Formula, Space group, Case, Theory, Remark, γ_surf [J/m2]
B6 Ta1 Ti2 (112̄1), "P6/mmm, no. 191", -, r²SCAN, -, 2.72
Al2 Cu2 Hg1 Te10 Zn5 (101̄), "C2, no. 5", -, r2SCAN+rVV10, -, 0.46
AuCu3-type LuPd₃ (110), -, -, r2SCAN+rVV10, -, 2.07
Re3 Sc2 W1 (101̄3), "P6₃/mmc, no. 194", -, r²SCAN, -, 2.79
Ba3 Hf1 O5 (011), "Amm2, no. 38", -, r²SCAN, -, 0.91
Ti4Ta2Sn3C4, P-6m2, (0001) surface, r²SCAN, -, 0.57
Bi1 Cu16 Hg8 I1 Si7 Te31 (221), "Cm, no. 8", -, r²SCAN, may be polar, 0.32
B2 Eu3 O6 (100), "C2/c, no. 15", -, r²SCAN, -, 0.79
Mg3 O12 S2 Se1 (103), "I4₁/amd, no. 141", -, r²SCAN, -, 0.45
HfBe2, P6/mmm, (10-11) surface, r²SCAN, -, 2.11
wadeite-type potassium tetrasilicate (0001), -, -, r²SCAN, -, 1.40
Ag1 Ba1 Cu4 (010), "Cmmm, no. 65", -, r²SCAN, -, 0.71
N16 Sc11 Sr1 Zr4 (001), "I4/mmm, no. 139", -, r²SCAN, -, 1.09
Mg2CuZn3, P63/mmc, (10-12) surface, r²SCAN, -, 1.24
CuTe (cupric telluride), "R3̄m, no. 166", (101̄7) surface, r2SCAN+D4, -, 0.38
Pt2 Ta1 W1 (001), "I4̄m2, no. 119", -, r²SCAN, -, 2.38